Computed values

| Formula | Case | Functional | Remark | log10 of the probability of reaction per impinging gas molecule at 300 °C, provided the layer does not block it |
|---|---|---|---|---|
| Ru(acac)3* → Ru(CH3C(O)CHC(CH2)O)(acac)2* + H* step on ruthenium (0001) bearing 5.0 adsorbed CH3 per nm² | 1.59 nm² cell, acac: acetylacetonate | harmonic transition-state theory on RPBE//rev-vdW-DF2 | any barrier to entering the layer is left out; may be too fast, as any rise to the separated fragments isn't counted | -40.3 |
| the reaction HCHO* → HCO* + H* on Mo(110) precovered with 2.3 acac per nm² | 1.75 nm² cell, acac: acetylacetonate | harmonic transition-state theory on r²SCAN+rVV10//rev-vdW-DF2 | the same calculation in rev-vdW-DF2 missed its lab check on clean surfaces' barriers; the layer has a lower arrangement that the search missed; any barrier to entering the layer is left out | 0.0 |